{"formula": "NaMg2BiSe", "sg": "P2_1/c, no. 14", "xc": "DFT-HSE06", "calculated E_gap [eV]": 1.71}